Computed values

HSE06 on r2SCAN geometries predicts that a Zn atom (bonded to 4 O at 1.91 to 2.09 Å) in amorphous InZnO_x (In/Zn = 1/5) (sample 6, generated by quenching, no defect introduced) (remark: such values missed their lab check; a learned potential made the glass) has a C_Q (e²qQ/h) of ⁶⁷Zn of 36.5 MHz.